C2H3P (Cmc21), at 3 GPa by vdW-DF3-opt2 => volume per atom 10.3 Å3/atom
C₃₀H₂₀ (#2), at a pressure of 2 GPa by HISS (remark: doubtful) => effective mass of electrons 2.35 m_0
AgScSe₂ (#166) by SevenNet-0 (machine-learned potential) => volume per atom 22.3 Å3/atom
Hf3V2In3 (Immm) by SOGGA (remark: doubtful: it includes the strain energy of another functional's geometry) => E_f -0.03 eV per atom
MnGe₄S₅ (#79) by PBEsol+U+SOC (remark: not the ground state) => net magnetic moment μ 0.50 μB/atom
CuSr₂LiO₄ (#123) by SevenNet-l3i5 (machine-learned potential) => K0 81 GPa
TiAl3-type Pd3In (I4/mmm), +2.4% shear strain between [100] and [001] by PBEsol+DMFT => largest screened d-shell local moment in the paramagnetic phase 0.017 μB, largest instantaneous d-electron local moment 0.683 μB, quasiparticle mass enhancement 1/Z 1.042
Sr3AlO4F (I4/mcm) by r2SCAN meta-GGA => E_f -3.39 eV per atom